| compound | system | functional | remark | result |
|---|---|---|---|---|
| gaseous WHF | name: fluorohydridotungsten | r2SCAN-D4//ωB97X-D3(BJ) | not checked against measurements; a ground state's spin is unsure | AEA 0.94 eV; anion vertical detachment energy 1.10 eV |
| gaseous FeI(CO)3 | name: tricarbonyliodoiron | B2GP-PLYP-D3(BJ)//ωB97X-D3(BJ) | not checked against measurements; a ground state's spin is unsure; spin-contaminated | AEA 2.10 eV |
| gaseous Si(iBu)F2 | name: difluoro(isobutyl)silicon | r2SCAN-D4//ωB97X-D3(BJ) | this method's mean absolute error is over its lab check's limit | AEA 1.48 eV |
| gaseous BH(OH2) | name: aquahydridoboron | CCSD(T)//ωB97X-D3(BJ) | not checked against measurements; a structure keeps a stray imaginary mode; the neutral has a lower form; more diffuse functions might bind the anion more | AEA to a weakly bound anionic complex of fragments 3.59 eV |
| gaseous Ta(NEt)F2 | name: (ethylimido)difluorotantalum | ωB97M-V//ωB97X-D3(BJ) | not checked against measurements | AEA 1.40 eV |
| gaseous SeHF | name: fluorohydridoselenium | B2GP-PLYP-D3(BJ)//ωB97X-D3(BJ) | - | AEA 1.13 eV |
| gaseous AlMe2(NMe2) | name: (dimethylamido)dimethylaluminium | CCSD(T)//ωB97X-D3(BJ) | not checked against measurements; the ion is at best metastable | AEA -0.18 eV; anion vertical detachment energy 0.46 eV |
| gaseous AsH2AsH | - | ωB97M-V//ωB97X-D3(BJ) | not checked against measurements | AEA 1.51 eV |
| gaseous PH2(CF3) | name: (trifluoromethyl)phosphine | r2SCAN-D4//ωB97X-D3(BJ) | not checked against measurements; the ion is at best metastable | AEA -0.43 eV; anion vertical detachment energy 1.22 eV |